First-principles data

Crystal & Symmetry & System & Functional & Remark & Result & experiment \\
\hline
NiAg & No. 156 & constrained to the AgCu lattice & DFT-PBEsol & - & mean density of states in a window of roughly ±0.2 eV centred on EF 1.139 states/eV per atom; ⟨vF⟩ 2.497 10⁵ m/s; degree of spin polarisation around EF -66.39 %; max. atomic spin moment ms 0.566 μ_B & - \\
In8AuPd & No. 21 & - & PET-OMAD-S (machine-learned potential) & - & atomic volume 23.5 A^3/atom & - \\
Ag2ScAlO4 & P-3m1 & - & DFT-PBE & - & enthalpy of formation -2.05 eV atom⁻¹ & - \\
GaInCdS4 & No. 16 & - & DFT-r2SCAN & - & D_calc 4.138 g/cm^3; mean distance to the closest neighbouring atom 2.356 Å; cell length a 5.192 Å; unit-cell parameter b 5.607 Å; cell length c 5.861 Å; average nearest-neighbor distance at the 3-coordinate S site 2.439 Å & GaInCdS4 (trigonal): density 4.455 g/cm³ (X-ray density) \\
TiZrPb2O6 & No. 123 & - & r²SCAN+rVV10 & - & hole effective mass (harmonic mean over directions) 0.462 m_0 & - \\
Co4Mn2SiSb & No. 166 & - & DFT-PBE & doubtful: it includes the strain energy of another functional's geometry & enthalpy of formation -0.16 eV atom⁻¹ & - \\
VZrS4 & No. 187 & constrained to the ZrMoS4 lattice & PBE+D3(BJ) & doubtful & mean density of states in a window of roughly ±0.2 eV centred on EF 0.275 states/eV per atom; degree of spin polarisation around EF -44.31 % & - \\
TiZrHf2O8 & No. 115 & ε_biax = +2.4% in the (001) plane & GW (G0W0 from PBE) & - & calculated lowest direct band-gap energy E_dir 4.260 eV & - \\